Within HSE06, P substituting for S (site 1 of 2) in Rh2S3 (Pbcn) (1 in 24) (remark: doubtful: it includes the strain energy of another functional's geometry) is found to have a substitutional energy of 0.83 eV. Within SevenNet-0 (machine-learned potential), cubic In2NNi6 (Fm-3m) is found to have a volume of 12.2 Å³/atom. Within optB88-vdW, Ge substituting for C in Ti3AlC2 (P63/mmc) (1 in 16) (remark: doubtful: it includes the strain energy of another functional's geometry) is found to have a substitutional energy of 3.88 eV. Within PBEsol, a lutetium dopant on a scandium site (next to 4 As and 2 S) in orthorhombic As3SSc4 (Cmmm) (1 out of 16) is found to have a substitutional energy of -0.03 eV. V substituting for Ti in Ag3TiF7 (R3m) (1 in 4) was studied in HSE06 (remark: doubtful: it includes the strain energy of another functional's geometry), where its substitutional energy equals 2.87 eV. a rhombohedral AgSSeY(10-11) slab (R-3m) (11.2 Å slab) was studied in LDA, where its valence band maximum below the vacuum level equals 5.39 eV. a monoclinic FePdSb4(001) slab (P2_1/c) (9.6 Å slab) was studied in r²SCAN, where its density of states within about 0.2 eV of the Fermi energy equals 0.442 states/eV per atom. Within PBEsol, As substituting for S in hexagonal La2O2S (P-3m1) (under +3% of biaxial strain in the (0001) plane, 25% As) is found to have a unit-cell parameter a of 4.141 angstrom, a cell parameter along the c axis of 6.802 angstrom, an average distance from the dopant site to its 6 nearest neighbors of 3.091 angstrom and an atomic volume change ΔΩ/Ω0 of 1.776 %. Within LC-ωPBE, a neutral cadmium vacancy (next to 1 S and 3 Se) in orthorhombic Cd3Mg2SSe4 (Imm2) (30-atom simulation cell) (remark: doubtful: the moment doesn't fit the electron count, so bands are partly filled on this k-mesh) is found to have a computed largest spacing between adjacent energy levels near the Fermi level of 1.655 eV, a computed HOMO-LUMO energy gap ΔEHL of 0.000 eV, a M_tot per cell of 1 Bohr magnetons and a largest on-site spin moment of 0.518 Bohr magnetons. orthorhombic As2La3P (Immm) was studied in BEEF-vdW, where its volume equals 29.3 Å³/atom. An indium dopant on a selenium site in monoclinic CaO3Se (P2_1/c) (1 out of 8) was studied in PET-OMat-S (machine-learned potential), where its substitutional energy equals 1.25 eV. Within r2SCAN+SOC, a trigonal AgCu2(11-20) slab (P3_112) (8.4 Å slab) is found to have a WF of 4.39 eV. monoclinic Al4SSe3Te2 (Cm) was studied in PET-OMAD-S+D3(BJ) (machine-learned potential), where its shear sound speed (polycrystalline) equals 2.255 km s⁻¹ and its elastic-constant Debye temperature TD equals 252.1 K. A tin dopant on an antimony site (next to 1 Ga and 3 In) in monoclinic Ga3In2PSb4 (Cm) (1 out of 12) was studied in LDA, where its computed HOMO-LUMO energy gap ΔEHL equals 0.000 eV. CsCrSe2 (R-3m) was studied in LDA, where its computed energy band gap equals 0.72 eV. Within PET-OMAD-S (machine-learned potential), a cadmium dopant on a palladium site in trigonal Ag2PdY3 (P-3m1) (1 out of 6) is found to have a substitutional energy of 0.91 eV. orthorhombic BaIn5Ir2 (Immm) was studied in r²SCAN, where its density of states within about 0.2 eV of the Fermi energy equals 0.478 states/eV per atom. monoclinic Cd4Hg4S5Te3 (Pm) was studied in LDA, where its computed HOMO-LUMO energy gap ΔEHL equals 0.000 eV. Within r²SCAN, AuAlSeS (Cm) is found to have a bulk modulus B0 of 78 GPa. Within HSE12s, tetragonal Ir2SbSnSr (P4/nmm) is found to have a computed energy band gap of 0.00 eV. Within HSE06, orthorhombic FeNbP (Pnma) is found to have a volume of 12.3 Å³/atom. monoclinic Mo3Se4Te2 (Cm) was studied in rVV10 (remark: doubtful), where its conduction-band effective mass equals 0.65 m0. Within LDA, a cobalt dopant on a ruthenium site in hexagonal PRuY (P-62m) (1 out of 9) (remark: doubtful: it includes the strain energy of another functional's geometry) is found to have a substitutional energy of 0.48 eV. Within HSEsol, a (11-20) film of SrIn2SnO6 (about 11 Å thick (on the ordered crystal's own axes), with Se for the outermost O) is found to have a computed energy band gap of 2.54 eV.